LAK on r2SCAN geometries predicts that an O atom (bonded to 2 In and 2 Zn; 3.98 Å from the defect) at interstitial H (charge -1; as H on metal; nearest metals Zn at 1.7 Å, In at 2.0 Å, Ga at 2.9 Å, Zn at 2.9 Å and Zn at 3.2 Å) in amorphous In-Ga-Zn oxide (In:Ga:Zn = 3:1:2) (remark: such values missed their lab check; a learned potential made the glass; usually not the lowest form at this charge) has a quadrupole coupling C_Q of ¹⁷O of 1.79 MHz.
HSE06 on r2SCAN geometries predicts that an O atom (neighbours Zn at 1.93 Å (which has 4 O), Zn at 1.93 Å (4 O), In at 2.01 Å (4 O); 2.78 Å from the defect) at an O vacancy holding one H (charge +1; as H on metal; the missing O was bonded to 3 In; nearest metals In at 2.1 Å, In at 2.2 Å, In at 2.9 Å, In at 3.5 Å and Zn at 3.6 Å) in amorphous In-Zn-O with In:Zn = 1:5 (remark: such values missed their lab check; a learned potential made the glass) has a quadrupole coupling C_Q of ¹⁷O of 5.28 MHz and a field-gradient asymmetry η of 0.35.